Simulation summary

Calculations on V_O+2H near the interface of a-SiO₂ on a-InGaZnO₄ (model 2) (d_int = 1.3 Å (in a-InGaZnO₄, from interface #2)) with r²SCAN (remark: one site in one model; a lower structure may be missing; not checked against measurements) yield an energy released on binding 2 free H atoms at constant charge +2 of 5.75 eV and a total detachment energy of 2 H to free atoms, Fermi level at the conduction band edge of amorphous InGaZnO₄ of 5.75 eV. Calculations on O vacancy decorated with 2 H atoms near the amorphous Al₂O₃/amorphous InGa₃Zn₂O₈ interface (d_int = 5.2 Å (in a-Al₂O₃, from interface #1)) with HSE06 (remark: one site in one model; a lower structure may be missing; the passivant doesn't stay bonded at the defect; not checked against measurements) yield an Eb relative to 2 free H atoms (positive if bound), EF at the VBM of a-InGa₃Zn₂O₈ of 10.59 eV and a total energy gain from adding 2 free H atoms, with the Fermi level in the middle of the gap of amorphous InGa₃Zn₂O₈ of 7.73 eV. With HSE06, we obtain for O vacancy decorated with 2 H atoms near the amorphous HfO₂/amorphous In₂O₃ interface (d_int = 0.6 Å (in a-In₂O₃, from interface #1)) (remark: one site in one model; a lower structure may be missing; the passivant doesn't stay bonded at the defect; includes a wider rearrangement of the stack; not checked against measurements) an Eb relative to 2 free H atoms (positive if bound), EF at the VBM of a-In₂O₃ of 12.33 eV, a total energy gain from adding 2 free H atoms, with the Fermi level in the middle of the gap of amorphous In₂O₃ of 10.29 eV and a total detachment energy of 2 H to free atoms, Fermi level at the conduction band edge of amorphous In₂O₃ of 8.26 eV. With r²SCAN, we obtain for an O vacancy with added 2 H near the interface of amorphous HfO2 on amorphous InGa3Zn2O8 (1.0 Å into the amorphous HfO2 from interface 1) (remark: one site in one model; includes a wider rearrangement of the stack; a lower structure may be missing; the passivant doesn't stay bonded at the defect; not checked against measurements) an Eb relative to 2 free H atoms (positive if bound), EF at the VBM of a-InGa₃Zn₂O₈ of 8.87 eV, a total energy gain from adding 2 free H atoms, with the Fermi level in the middle of the gap of amorphous InGa₃Zn₂O₈ of 7.16 eV and a total detachment energy of 2 H to free atoms, Fermi level at the conduction band edge of amorphous InGa₃Zn₂O₈ of 5.45 eV. Calculations on an O vacancy decorated with 2 H atoms close to the a-Al₂O₃/bixbyite-In₂O₃(001) interface (in the bixbyite In₂O₃ region, d = 2.4 Å from interface 1) with HSE06 (remark: one site in one model; the passivant doesn't stay bonded at the defect; a nearby site is lower; a lower state of another sort isn't counted; its depth differs with its charge; not checked against measurements) yield a binding energy (positive if bound) relative to 2 free H atoms (Fermi level at the VBM of bixbyite In2O3) of 9.40 eV and a binding energy (positive if bound) relative to 2 free H atoms (Fermi level at mid-gap of bixbyite In2O3) of 6.79 eV. With r²SCAN, we obtain for O vacancy decorated with 2 H atoms near the amorphous Al₂O₃/amorphous InGaZn₄O₇ interface (d_int = 0.2 Å (in a-Al₂O₃, from interface #1)) (remark: one site in one model; a nearby site is lower; a lower state of another sort isn't counted; a lower structure may be missing; its depth differs with its charge; not checked against measurements) an energy released on binding 2 free H atoms at constant charge +2 of 5.61 eV, a total energy gain from adding 2 free H atoms, with the Fermi level in the middle of the gap of amorphous InGaZn₄O₇ of 5.61 eV and a total detachment energy of 2 H to free atoms, Fermi level at the conduction band edge of amorphous InGaZn₄O₇ of 5.61 eV. With r²SCAN, we obtain for an O vacancy with added 2 H near the interface of orthorhombic Hf0.5Zr0.5O2(100) on amorphous SiO2 (0.7 Å into the orthorhombic Hf0.5Zr0.5O2 from interface 1) (remark: one site in one model; not checked against measurements) an energy released on binding 2 free H atoms at constant charge +2 of 5.32 eV, an energy released on binding 2 free H atoms at constant charge +1 of 4.68 eV, an energy released on binding 2 free H atoms at constant charge 0 of 6.04 eV, a binding energy (positive if bound) relative to 2 free H atoms (Fermi level at mid-gap of orthorhombic Hf0.5Zr0.5O2) of 5.32 eV and a binding energy (positive if bound) relative to 2 free H atoms (Fermi level at the CBM of orthorhombic Hf0.5Zr0.5O2) of 6.04 eV. Calculations on O vacancy decorated with 2 H atoms near the amorphous Al₂O₃/amorphous In₃GaZn₂O₈ interface (d_int = 0.4 Å (in a-In₃GaZn₂O₈, from interface #1)) with HISS (remark: one site in one model; not checked against measurements) yield an energy released on binding 2 free H atoms at constant charge 0 of 5.16 eV. With HISS, we obtain for O vacancy decorated with 2 H atoms near the amorphous Al₂O₃/amorphous InGaZnO₄ interface (d_int = 0.4 Å (in a-Al₂O₃, from interface #2)) (remark: one site in one model; includes a wider rearrangement of the stack; an unsure charge correction; a lower structure may be missing; not checked against measurements) an energy released on binding 2 free H atoms at constant charge +2 of 5.15 eV and a total detachment energy of 2 H to free atoms, Fermi level at the conduction band edge of amorphous InGaZnO₄ of 5.15 eV. Calculations on a regular As-As bond with added 2 H near the interface of Al2O3 on As-terminated In0.5Ga0.5As(001) (1.2 Å beneath the top (001) surface of In₀.₅Ga₀.₅As, As-terminated, in contact with Al₂O₃, interface 1) with r²SCAN (remark: one site in one model; includes a wider rearrangement of the stack; not checked against measurements) yield a binding energy (positive if bound) relative to 2 free H atoms (Fermi level at the VBM of In0.5Ga0.5As) of 4.72 eV and a binding energy (positive if bound) relative to 2 free H atoms (Fermi level at mid-gap of In0.5Ga0.5As) of 4.53 eV. Calculations on an N vacancy with added 2 H near the interface of Si3N4 on Si(001) (0.1 Å into the Si from interface 1) with HSE06 (remark: one site in one model; not checked against measurements) yield an energy released on binding 2 free H atoms at constant charge +1 of 6.24 eV, an energy released on binding 2 free H atoms at constant charge 0 of 6.10 eV, an energy released on binding 2 free H atoms at constant charge -1 of 5.68 eV, a binding energy (positive if bound) relative to 2 free H atoms (Fermi level at the VBM of Si) of 6.24 eV, a binding energy (positive if bound) relative to 2 free H atoms (Fermi level at mid-gap of Si) of 6.10 eV and a binding energy (positive if bound) relative to 2 free H atoms (Fermi level at the CBM of Si) of 5.78 eV. With r²SCAN, we obtain for defect complex V_O + 2 H near the heterointerface of a monoclinic HfO₂(001) film on amorphous SiO₂ (interface 2, 0.5 Å deep in the monoclinic HfO₂) (remark: one site in one model; includes a wider rearrangement of the stack; a nearby site is lower; a lower state of another sort isn't counted; not checked against measurements) an energy released on binding 2 free H atoms at constant charge +2 of 5.94 eV. Calculations on O vacancy decorated with 2 H atoms near the amorphous HfO₂/amorphous InGaZnO₄ interface (d_int = 2.4 Å (in a-InGaZnO₄, from interface #1)) with r²SCAN (remark: one site in one model; includes a wider rearrangement of the stack; a lower structure may be missing; not checked against measurements) yield an energy released on binding 2 free H atoms at constant charge +2 of 5.11 eV. Calculations on an O vacancy with added 2 H near the interface of amorphous HfO2 on amorphous In3GaZn2O8 (0.1 Å into the amorphous HfO2 from interface 1) with HSE06 (remark: one site in one model; a lower structure may be missing; the passivant doesn't stay bonded at the defect; not checked against measurements) yield an energy released on binding 2 free H atoms at constant charge +2 of 4.82 eV. With r²SCAN, we obtain for a Zn vacancy with added 2 H near the interface of amorphous HfO2 on amorphous InGaZn4O7 (2.2 Å into the amorphous InGaZn4O7 from interface 1) (remark: one site in one model; includes a wider rearrangement of the stack; not checked against measurements) a total energy gain from adding 2 free H atoms, with the Fermi level in the middle of the gap of amorphous InGaZn₄O₇ of 8.29 eV and a total detachment energy of 2 H to free atoms, Fermi level at the conduction band edge of amorphous InGaZn₄O₇ of 6.97 eV.